With HSE06 (partly with r²SCAN force constants) + T-matrix and Boltzmann transport, we obtain for Zn in an interstitial position (Zn_i) in α-Ga2O3 (defect charge +2, conc. 1E20 cm-3, w/o free-carrier scattering, directional avg.) (remark: the same calculation in r2SCAN missed its lab check on dopants that give free carriers; the defect's scattering is probably a little low) a lattice thermal conductivity at 300 K with defect scattering from force-constant changes only (defect mass neglected) of 11.8 W/(m·K).
Calculations on a Nb substitutional on Si (Nb_Si) in 4H-SiC (4H structure, k site of the Si sublattice, defect charge -1, 2 unpaired spins, 1E20 defects/cm3, scattering by free electrons and holes omitted) with r²SCAN + T-matrix and Boltzmann transport (remark: this method missed its lab check on dopants that give free carriers; the defect's scattering is probably a little low; leaves out scattering by the defect's spin or reorientation; rough, as its electronic state depends on the k-points) yield a lattice thermal conductivity perpendicular to the c axis at 300 K of 170 W/(m·K) and a κph(300 K) along c of 147 W/(m·K).
With PBEsol (partly with r²SCAN force constants) + T-matrix and Boltzmann transport, we obtain for a Pt substitutional on Ga (Pt_Ga) in ZnInGaO4 (R3m) (ordered structure, charge state -1, off-center Pt, free-carrier scattering neglected, defect concentration 1 × 10²⁰ cm⁻³, directionally averaged) (remark: the same calculation in r2SCAN missed its lab check on dopants that give free carriers; the real, disordered material conducts heat much less well) a κL (300 K, defect mass perturbation only) of 19.4 W/(m·K).
With PBEsol (partly with r²SCAN force constants) + T-matrix and Boltzmann transport, we obtain for Fe in an interstitial position (Fe_i) in β-Si3N4 (zero charge, 2 unpaired e⁻, directional avg.) (remark: the same calculation in r2SCAN missed its lab check; leaves out scattering by the defect's spin or reorientation; may not be converged in the phonon mesh; this method makes the pure crystal's conductivity far too high; rough, as an atom is too loosely held to be harmonic) a lattice contribution to the thermal conductivity at 300 K with 1 × 10¹⁷ defects per cm³ of 163 W/(m·K), a phonon thermal conductivity at 300 K and a defect density of 1 × 10¹⁸ cm⁻³ of 160 W/(m·K), a κph (T = 300 K, n_def = 1 × 10¹⁹ cm⁻³) of 146 W/(m·K), a lattice thermal conductivity κL (300 K, 1e20 defects/cm³) of 95.9 W/(m·K) and a κL at 300 K with 1 × 10²¹ defects/cm³ of 32.0 W/(m·K).
With HSE06 (partly with r²SCAN force constants) + T-matrix and Boltzmann transport, we obtain for a vanadium substitutional on In in InAs (charge state 0, 2 unpaired spins, defect concentration 1e20 cm⁻³) (remark: the same calculation in r2SCAN missed its lab check; leaves out scattering by the defect's spin or reorientation) a κL (300 K, defect mass perturbation only) of 23.5 W/(m·K) and a LTC at 300 K with the defect modelled solely by changes in interatomic force constants of 22.6 W/(m·K).
Calculations on Fe in an interstitial position (Fe_i) in GaN (defect conc. 1E20/cm3, q = +1, 3 unpaired e⁻, directional avg., excl. free-carrier scattering) with PBEsol (partly with r²SCAN force constants) + T-matrix and Boltzmann transport (remark: the same calculation in r2SCAN missed its lab check on dopants that give free carriers; the defect's scattering is probably a little low; leaves out scattering by the defect's spin or reorientation) yield a lattice thermal conductivity at 300 K with defect scattering from force-constant changes only (defect mass neglected) of 87.1 W/(m·K).
With HSE06 (partly with r²SCAN force constants) + T-matrix and Boltzmann transport, we obtain for interstitial B in rutile GeO2 (P42/mnm) (charge +3, no free-carrier scattering, 1e20 defects/cm³, averaged over directions) (remark: the same calculation in r2SCAN missed its lab check on dopants that give free carriers; the defect's scattering is probably a little low) a phonon thermal conductivity kph at 300 K for a Casimir length of 20 nm of 12.1 W/(m·K), a phonon thermal conductivity kph at 300 K for a Casimir length of 100 nm of 19.8 W/(m·K) and a phonon thermal conductivity kph at 300 K for a Casimir length of 1000 nm of 29.5 W/(m·K).
Calculations on Ni in an interstitial position (Ni_i) in c-In2O3 (charge state +2, 2 unpaired electrons, free-carrier scattering neglected, defect concentration 1 × 10²⁰ cm⁻³) with PBEsol (partly with r²SCAN force constants) + T-matrix and Boltzmann transport (remark: the same calculation in r2SCAN missed its lab check on dopants that give free carriers; the defect's scattering is probably a little low; leaves out scattering by the defect's spin or reorientation) yield a lattice thermal conductivity at 300 K with defect scattering from force-constant changes only (defect mass neglected) of 10.9 W/(m·K).
Calculations on a Cr substitutional on Mg (Cr_Mg) in MgO (charge state 0, 4 unpaired spins, defect concentration 1e20 cm⁻³) with PBEsol (partly with r²SCAN force constants) + T-matrix and Boltzmann transport (remark: the same calculation in r2SCAN missed its lab check; leaves out scattering by the defect's spin or reorientation; may not be converged in the phonon mesh; sensitive to a small gap between the defect's levels) yield a phonon thermal conductivity kph at 300 K for a Casimir length of 20 nm of 17.6 W/(m·K), a phonon thermal conductivity kph at 300 K for a Casimir length of 100 nm of 27.3 W/(m·K) and a phonon thermal conductivity kph at 300 K for a Casimir length of 1000 nm of 35.9 W/(m·K).
Calculations on interstitial Cu in monoclinic HfO2 (P21/c) (charge +1, no free-carrier scattering, averaged over directions) with PBEsol (partly with r²SCAN force constants) + T-matrix and Boltzmann transport (remark: the same calculation in r2SCAN missed its lab check on dopants that give free carriers; the defect's scattering is probably a little low; the host's anharmonic force constants fit less well than usual) yield a lattice contribution to the thermal conductivity at 300 K with 1 × 10¹⁷ defects per cm³ of 13.1 W/(m·K), a phonon thermal conductivity at 300 K and a defect density of 1 × 10¹⁸ cm⁻³ of 13.1 W/(m·K), a κph (T = 300 K, n_def = 1 × 10¹⁹ cm⁻³) of 12.9 W/(m·K), a lattice thermal conductivity κL (300 K, 1e20 defects/cm³) of 11.4 W/(m·K) and a κL at 300 K with 1 × 10²¹ defects/cm³ of 6.89 W/(m·K).
With r²SCAN + T-matrix and Boltzmann transport, we obtain for a Ru substitutional on Ga (Ru_Ga) in GaP (defect charge +1, concentration 1e20 cm⁻³, carrier-phonon scattering not included) (remark: this method missed its lab check on dopants that give free carriers; the defect's scattering is probably a little low) a LTC at 300 K with the defect modelled solely by changes in interatomic force constants of 80.9 W/(m·K).
Calculations on N on Se's site in zinc-blende ZnSe (F-43m) (charge -1, no free-carrier scattering, 1e20 defects/cm³) with HSE06 (partly with r²SCAN force constants) + T-matrix and Boltzmann transport (remark: the same calculation in r2SCAN missed its lab check on dopants that give free carriers; the defect's scattering is probably a little low) yield a phonon thermal conductivity kph at 300 K for a Casimir length of 20 nm of 3.42 W/(m·K), a phonon thermal conductivity kph at 300 K for a Casimir length of 100 nm of 6.54 W/(m·K) and a phonon thermal conductivity kph at 300 K for a Casimir length of 1000 nm of 10.9 W/(m·K).
Calculations on a W substitutional on Si (W_Si) in zinc-blende Ge0.5Si0.5 (ordered approximant, q = -1 defect with 1 unpaired e⁻, free-carrier scattering not included) with HSE06 (partly with r²SCAN force constants) + T-matrix and Boltzmann transport (remark: the same calculation in r2SCAN missed its lab check on dopants that give free carriers; leaves out scattering by the defect's spin or reorientation; from a small supercell, whose images affect the defect strongly; the real, disordered material conducts heat much less well; the force constants are rough) yield a lattice contribution to the thermal conductivity at 300 K with 1 × 10¹⁷ defects per cm³ of 131 W/(m·K), a phonon thermal conductivity at 300 K and a defect density of 1 × 10¹⁸ cm⁻³ of 119 W/(m·K), a κph (T = 300 K, n_def = 1 × 10¹⁹ cm⁻³) of 80.8 W/(m·K), a lattice thermal conductivity κL (300 K, 1e20 defects/cm³) of 35.1 W/(m·K) and a κL at 300 K with 1 × 10²¹ defects/cm³ of 11.2 W/(m·K).
With r²SCAN + T-matrix and Boltzmann transport, we obtain for a Ta substitutional on Ga (Ta_Ga) in GaAs (1 × 10²⁰ cm⁻³ defects in the +1 charge state, 1 unpaired electron each, excluding scattering by free carriers) (remark: this method missed its lab check on dopants that give free carriers; leaves out scattering by the defect's spin or reorientation; the force constants are rough; sensitive to a small gap between the defect's levels) a κL (300 K, defect mass perturbation only) of 27.0 W/(m·K).
Calculations on I on a lattice site (I_Ge) in Ge (defects of charge +1, ignoring scattering from mobile carriers) with r²SCAN + T-matrix and Boltzmann transport (remark: this method missed its lab check on dopants that give free carriers; rough, as it's largely extrapolated to long waves; rough, as its electronic state depends on the k-points; sensitive to a small gap between the defect's levels) yield a κL at 300 K with 1 × 10²¹ defects/cm³ of 8.87 W/(m·K).
Calculations on a Mo substitutional on In (Mo_In) in InN (defects of charge +3, no scattering by free electrons or holes, mean over crystal directions) with HSE06 (partly with r²SCAN force constants) + T-matrix and Boltzmann transport (remark: the same calculation in r2SCAN missed its lab check on dopants that give free carriers; the defect's scattering is probably a little low; the change in the bonds probably reaches beyond the atoms calculated; from a small supercell, whose images affect the defect strongly) yield a lattice contribution to the thermal conductivity at 300 K with 1 × 10¹⁷ defects per cm³ of 132 W/(m·K), a phonon thermal conductivity at 300 K and a defect density of 1 × 10¹⁸ cm⁻³ of 128 W/(m·K), a κph (T = 300 K, n_def = 1 × 10¹⁹ cm⁻³) of 104 W/(m·K), a lattice thermal conductivity κL (300 K, 1e20 defects/cm³) of 56.1 W/(m·K) and a κL at 300 K with 1 × 10²¹ defects/cm³ of 21.9 W/(m·K).
Calculations on a Fe substitutional on Sn (Fe_Sn) in rutile SnO2 (P42/mnm) (defect conc. 1E20/cm3, q = -1, 5 unpaired e⁻, directional avg., excl. free-carrier scattering) with r²SCAN + T-matrix and Boltzmann transport (remark: this method missed its lab check on dopants that give free carriers; the defect's scattering is probably a little low; leaves out scattering by the defect's spin or reorientation) yield a phonon thermal conductivity kph at 300 K for a Casimir length of 20 nm of 11.5 W/(m·K), a phonon thermal conductivity kph at 300 K for a Casimir length of 100 nm of 22.0 W/(m·K) and a phonon thermal conductivity kph at 300 K for a Casimir length of 1000 nm of 34.6 W/(m·K).
Calculations on a Co substitutional on B (Co_B) in cubic BN (neutral defect with 2 unpaired electrons) with r²SCAN + T-matrix and Boltzmann transport (remark: this method missed its lab check; leaves out scattering by the defect's spin or reorientation; rough, as it's largely extrapolated to long waves; rough, as its electronic state depends on the k-points; the force constants are rough) yield a κL at 300 K with 1 × 10²¹ defects/cm³ of 88.2 W/(m·K).
With HSE06 (partly with r²SCAN force constants) + T-matrix and Boltzmann transport, we obtain for I on a lattice site (I_Si) in Si (1 × 10²⁰ cm⁻³ defects in the +2 charge state, 1 unpaired electron each, excluding scattering by free carriers) (remark: the same calculation in r2SCAN missed its lab check on dopants that give free carriers; leaves out scattering by the defect's spin or reorientation; from a small supercell, whose images affect the defect strongly) a phonon thermal conductivity kph at 300 K for a Casimir length of 20 nm of 12.6 W/(m·K), a phonon thermal conductivity kph at 300 K for a Casimir length of 100 nm of 21.8 W/(m·K) and a phonon thermal conductivity kph at 300 K for a Casimir length of 1000 nm of 30.1 W/(m·K).
Calculations on interstitial Zn in zinc-blende GaSb (F-43m) (neutral, 1e20 defects/cm³) with PBEsol (partly with r²SCAN force constants) + T-matrix and Boltzmann transport (remark: the same calculation in r2SCAN missed its lab check; from a small supercell, whose images affect the defect strongly; the host's gap nearly or wholly closes in this functional) yield a lattice thermal conductivity at 300 K with defect scattering from force-constant changes only (defect mass neglected) of 16.1 W/(m·K).
With HSE06 (partly with r²SCAN force constants) + T-matrix and Boltzmann transport, we obtain for a Rh substitutional on Zn (Rh_Zn) in ZnO (neutral defect with 3 unpaired electrons, concentration 1 × 10²⁰ cm⁻³, directionally averaged) (remark: the same calculation in r2SCAN missed its lab check; leaves out scattering by the defect's spin or reorientation) a phonon thermal conductivity kph at 300 K for a Casimir length of 20 nm of 9.55 W/(m·K), a phonon thermal conductivity kph at 300 K for a Casimir length of 100 nm of 17.0 W/(m·K) and a phonon thermal conductivity kph at 300 K for a Casimir length of 1000 nm of 26.2 W/(m·K).
With PBEsol (partly with r²SCAN force constants) + T-matrix and Boltzmann transport, we obtain for a Fe substitutional on Al (Fe_Al) in AlSb (charge state 0, 5 unpaired spins, defect concentration 1e20 cm⁻³) (remark: the same calculation in r2SCAN missed its lab check; leaves out scattering by the defect's spin or reorientation) a phonon thermal conductivity kph at 300 K for a Casimir length of 20 nm of 4.07 W/(m·K), a phonon thermal conductivity kph at 300 K for a Casimir length of 100 nm of 8.55 W/(m·K) and a phonon thermal conductivity kph at 300 K for a Casimir length of 1000 nm of 16.7 W/(m·K).
With HSE06 (partly with r²SCAN force constants) + T-matrix and Boltzmann transport, we obtain for a Zr substitutional on Al (Zr_Al) in AlN (defect conc. 1E20/cm3, q = -1, 2 unpaired e⁻, directional avg., excl. free-carrier scattering) (remark: the same calculation in r2SCAN missed its lab check on dopants that give free carriers; the defect's scattering is probably a little low; leaves out scattering by the defect's spin or reorientation; from a small supercell, whose images affect the defect strongly) a LTC at 300 K with the defect modelled solely by changes in interatomic force constants of 154 W/(m·K).
Calculations on Co on C's site in C (Fd-3m) (charge -2, 3 unpaired electrons, no free-carrier scattering) with HSE06 (partly with r²SCAN force constants) + T-matrix and Boltzmann transport (remark: the same calculation in r2SCAN missed its lab check on dopants that give free carriers; leaves out scattering by the defect's spin or reorientation; from a small supercell, whose images affect the defect strongly) yield a lattice contribution to the thermal conductivity at 300 K with 1 × 10¹⁷ defects per cm³ of 2590 W/(m·K), a phonon thermal conductivity at 300 K and a defect density of 1 × 10¹⁸ cm⁻³ of 2400 W/(m·K), a κph (T = 300 K, n_def = 1 × 10¹⁹ cm⁻³) of 1650 W/(m·K) and a lattice thermal conductivity κL (300 K, 1e20 defects/cm³) of 631 W/(m·K).